monoclinic HfO2 (P21/c), S on O's site next to Ti on Hf's site, charge +1, spin 1/2, on the O site with 3 Hf at a mean 2.08 Å, about C1 symmetry, nucleus: O with 3 Hf at 2.12 to 2.24 Å and 1 Ti at 2.45 Å, 2.72 Å from the atom with the most spin by r²SCAN on HSE06 geometries (remark: this charge is never the stable one) → quadrupole coupling eQVzz/h of ¹⁷O 0.50 MHz, net spin on the atom (in its Voronoi cell) 0.030 electrons
β-Ga2O3, defect pair of an indium substitutional on gallium and a calcium substitutional on gallium, charge +1, spin 1, on the Ga site with 6 O at a mean 2.00 Å and the Ga site with 6 O at a mean 2.00 Å, about C1 symmetry, nucleus: O with 2 Ga at 1.91 to 2.08 Å and 1 Ca at 2.32 Å, with the most spin by r²SCAN on HSE06 geometries → quadrupole coupling eQVzz/h of ¹⁷O -11.6 MHz, net spin on the atom (in its Voronoi cell) 0.729 electrons
HfZrO4 (Pc), La on Hf's site next to a vacancy of O, polar orthorhombic phase, Hf and Zr in alternate (001) planes, charge 0, spin 1/2, on the O site with 2 Hf and 1 Zr at a mean 2.11 Å, about C1 symmetry, nucleus: O with 2 Hf at 2.03 to 2.24 Å and 1 Zr at 2.15 Å, 4.02 Å from the atom with the most spin by r²SCAN on HSE06 geometries → quadrupole coupling eQVzz/h of ¹⁷O 1.53 MHz, net spin on the atom (in its Voronoi cell) 0.034 electrons
monoclinic ZrO2 (P2_1/c), scandium substitutional on zirconium, charge 0, spin 1/2, about C1 symmetry, nucleus: O with 2 Zr at 2.02 to 2.13 Å and 1 Sc at 2.06 Å, 2.79 Å from the atom with the most spin by r²SCAN on HSE06 geometries (remark: a lower, rearranged state exists) → quadrupole coupling eQVzz/h of ¹⁷O 0.78 MHz, net spin on the atom (in its Voronoi cell) 0.044 electrons
corundum (Al2O3), defect pair of a nitrogen substitutional on oxygen and a fluorine substitutional on oxygen, charge -1, spin 1/2, about C1 symmetry, nucleus: O with 4 Al at 1.84 to 2.09 Å, 2.09 Å from the atom with the most spin by r²SCAN on HSE06 geometries (remark: this charge is never the stable one) → quadrupole coupling eQVzz/h of ¹⁷O 2.37 MHz, net spin on the atom (in its Voronoi cell) 0.034 electrons
hafnon (HfSiO4), defect pair of a missing oxygen atom and a titanium substitutional on hafnium, charge -1, spin 1/2, about Cs symmetry, nucleus: O with 1 Si at 1.64 Å, 1 Hf at 2.09 Å and 1 Ti at 2.21 Å, 2.21 Å from the atom with the most spin by HSE06 (remark: the sign means little, as η is near 1) → quadrupole coupling eQVzz/h of ¹⁷O -3.34 MHz, field-gradient asymmetry η 0.94